crystal & symmetry & theory & remark & result \\
\hline
Pr4O4S3 & Amm2 & HSE06 & - & volume 19.4 Å³ per atom \\
ZnNi3C & Pm-3m & r2SCAN+rVV10 & - & volume 10.3 Å³ per atom \\
1% tensile-strained Cl–Si2Ge1–CN with a sheet hole concentration of 2.45×10¹³ cm⁻² & - & Quantum ESPRESSO (PBE, charged gate) & - & Stark shift of the gap -96 meV \\
NbC on GaN with an interlayer of ten aluminum nitride planes followed by two gallium nitride planes (strain +0%, indium in plane no. 6 of the channel) & - & our DFT code (PBE) & planes in order from the GaN & sheet density 15.0 10¹²/cm²; mean barrier height 2.02 eV; least buckling of a nitride plane 0.58 Å; depth of the electron gas 12.1 Å; subband splitting 0.737 eV \\
InP(110) slab with 2 extra O, 4 extra H and 1 missing P (model 776035) & - & r2SCAN & - & energy from the start -0.32 eV \\
Cu2WSe4 (copper tungsten selenide) & I-42m & vdW-DF-cx & - & exfoliation energy 21.7 meV/Å² \\
GaIr3Ba4 & P-3m1 & r2SCAN & - & density 8.12 g/cm³; energy above competing phases 13 meV/atom; cohesive energy 4.43 eV/atom; states at Fermi level 0.35 per eV per atom \\
corundum-type Nb2Mg4O9 & - & r2SCAN & - & net magnetic moment 0.00 μB per atom \\